DFT results

Q: What does r²SCAN+U give for Rb5Pu3O12 (P-62m)?
A: The Pu atomic magnetic moment μ(Pu) is 1.66 μB.

Task: estimate the r²SCAN+U result for CrNpO4(OH)2 (P-1).
Answer: Cr atomic magnetic moment μ(Cr) 2.35 μB and Np atomic magnetic moment μ(Np) 0.28 μB

Q: What does r²SCAN+rVV10 give for C24H24Cl2CuN8O10 (P-1)?
A: The Cu atomic magnetic moment μ(Cu) is 0.66 μB.

Q: What does r²SCAN give for CrNi14Rh (No. 38)?
A: The Cr atomic magnetic moment μ(Cr) is 2.52 μB and the Rh atomic magnetic moment μ(Rh) is 0.34 μB.

Task: estimate the r²SCAN+U+rVV10 result for Na2MnI5 (Cm).
Answer: Mn atomic magnetic moment μ(Mn) 4.29 μB

Q: What does r²SCAN+rVV10 give for Cs3ThPu2Se6 (No. 12)?
A: The Th atomic magnetic moment μ(Th) is 0.06 μB and the Pu atomic magnetic moment μ(Pu) is 5.13 μB.

Q: What does r²SCAN+U give for LiNpF6 (No. 12)?
A: The Np atomic magnetic moment μ(Np) is 1.78 μB.

Q: What does r²SCAN give for FeNiRhCu (No. 216)?
A: The Fe atomic magnetic moment μ(Fe) is 3.25 μB, the Ni atomic magnetic moment μ(Ni) is 0.81 μB and the Rh atomic magnetic moment μ(Rh) is 0.64 μB.

Task: estimate the r²SCAN+rVV10 result for SrPuH2Cl8 (No. 12).
Answer: Pu atomic magnetic moment μ(Pu) 3.84 μB

Q: What does r²SCAN+rVV10 give for CeYTe6 (No. 38)?
A: The Ce atomic magnetic moment μ(Ce) is 0.89 μB.

Q: What does r²SCAN give for Co4Al (No. 87)?
A: The Co atomic magnetic moment μ(Co) is 1.73 μB and the Al atomic magnetic moment μ(Al) is -0.06 μB.

Q: What does r²SCAN+U give for Tl2CdMoF6 (No. 225)?
A: The Mo atomic magnetic moment μ(Mo) is 1.79 μB and the F atomic magnetic moment μ(F) is 0.03 μB.